DFT results

With r2SCAN on r2SCAN+rVV10 geometries, we obtain for a Cl atom (in C3H7Cl2HfO; bonded to Hf; accepting an H bond from O; one of 2 alike) of the adsorbed product of the step O-HfCl3* + iPrOH → O-HfCl2(OiPr)* + HCl (earlier: HfCl4 binds at O-H and loses Cl as HCl) on SiO2(101) (α-cristobalite, single SiOH: 4.9 nm⁻²) (coverage 0.61 per nm²) (remark: the product may have lower forms) a Bader charge of Cl (ground state) of -0.66 e, a Bader charge of Cl (with the core hole, counting its charge) of 0.08 e, an adsorbate's gain of Bader electrons with the core hole (which overstates the charge transfer) of 0.14 and a range of the initial-state Cl 2p3/2 shifts over the like atoms (highest less lowest) of 0.05 eV.

Calculations on one chlorine atom introduced into the amorphous Ti42Si8N50 structure (in one cell, at the highest saddle of the easiest endless path, with nearby atoms Si 2.16, Ti 2.23, Si 2.37, Ti 2.43, Ti 2.54 Å away) with r2SCAN (remark: a learned potential made the glass) yield a Bader charge of Cl of -1.04 e, a rough partial volume of Cl of 22.0 Å³ and a largest displacement of a host atom (one of Si) of 1.15 Å.

Calculations on a Cl atom (in Cl3Hf; bonded to Hf; one of 3 alike) of the adsorbed product of the step N-H* + HfCl4 → N-HfCl3* + HCl on Si(100)-(2×1), with one NH2 and one H on each dimer, and every NH2 on the same side of the row (coverage 0.85 per nm²) with r2SCAN on r2SCAN+rVV10 geometries (remark: the product may have lower forms) yield a Bader charge of Cl (ground state) of -0.69 e, a Bader charge of Cl (with the core hole, counting its charge) of 0.02 e, an adsorbate's gain of Bader electrons with the core hole (which overstates the charge transfer) of 0.18 and a range of the initial-state Cl 2p3/2 shifts over the like atoms (highest less lowest) of 0.37 eV.

With r2SCAN on r2SCAN+rVV10 geometries, we obtain for a Cl atom (in Cl2Ti; bonded to Ti) of the adsorbed product of the step TiCl3* → TiCl2* + Cl* (earlier: TiCl4 dissociates at its bond to Cl) on adsorbate-free Ir(111) (coverage 0.98 per nm²) (remark: the product may have lower forms) a Bader charge of Cl (ground state) of -0.60 e, a Bader charge of Cl (with the core hole, counting its charge) of 0.03 e and an adsorbate's gain of Bader electrons with the core hole (which overstates the charge transfer) of 0.67.